TiCo₃Ga₂ (P4/mmm, #123)
functional: r²SCAN
electronic density of states at the Fermi level N(EF): 0.29 per eV per atom

MoFe3Ir12 (P4/mmm)
functional: r²SCAN
Mo-4d N(EF) per eV per Mo atom: 0.65
Fe-3d N(EF) per eV per Fe atom: 0.56
Ir-5d N(EF) per eV per Ir atom: 0.73

C₂₂H₂₂N₄ (P1̄, #2)
functional: r²SCAN+rVV10
E above hull: 187 meV/atom
cohesive energy of the solid: 5.01 eV atom⁻¹
density: 1.36 g/cm3

Sr₂YRuO₆ (Fm3̄m, #225)
functional: r²SCAN
Y 4d orbital occupancy per atom: 1.4
centroid of the occupied Y 4d PDOS (E_VBM = 0): -3.35 eV
Ru 4d orbital occupancy per atom: 5.5
centroid of the occupied Ru 4d PDOS (E_VBM = 0): -4.46 eV
O 2p orbital occupancy per atom: 5.0
centroid of the occupied O 2p PDOS (E_VBM = 0): -2.77 eV

Ca₃IrAl₃Si₂ (P6̄2m, #189)
functional: r²SCAN
shear modulus μ: 49.3 GPa
elastic modulus (E): 123 GPa
Poisson's ratio ν: 0.24
density: 4.19 g/cm3
K: 79.0 GPa
A^U: 0.54

NiSiF₆ (P3̄1c, #163)
functional: HSE06
computed electronic band gap: 6.54 eV

Ca₂Au₆In₃ (Cmmm, #65)
functional: r²SCAN
mean atomic volume: 22.6 Å3/atom

Cs₂Li₂US₄ (C2/m, #12)
functional: r²SCAN+rVV10
Vzz at the Cs nucleus: -7.88 ×10²¹ V/m²
(Vxx − Vyy)/Vzz at the Cs site: 0.03
Cs quadrupolar coupling magnitude: 0.654 MHz
position of the highest-frequency peak in the cesium NQR spectrum: 0.140 MHz
Vzz at the Li nucleus: 0.055 ×10²¹ V/m²
(Vxx − Vyy)/Vzz at the Li site: 0.95

HoMg₂Cu₉ (P6₃/mmc, #194)
functional: r²SCAN
Vzz at the Mg nucleus: 0.04 ×10²¹ V/m²
(Vxx − Vyy)/Vzz at the Mg site: 0.00
Mg quadrupolar coupling magnitude: 0.207 MHz
position of the highest-frequency peak in the magnesium NQR spectrum: 0.062 MHz

Ba3Pt4Ge4 (Immm)
functional: r²SCAN
D(EF) with spin-orbit interaction: 0.51 per eV per atom

Gd3O4Cl (Cmcm), 155Gd Mössbauer spectrum
functional: r²SCAN
site-averaged isomer shift δIS (rel. to SmPd₃ source): 0.50 mm/s

CsLaTeBr₂ (Cmcm, #63)
functional: r²SCAN+rVV10
avg. Bader vol. (Cs): 38.1 Å³
avg. Bader vol. (La): 23.2 Å³
avg. Bader vol. (Te): 51.1 Å³
avg. Bader vol. (Br): 43.9 Å³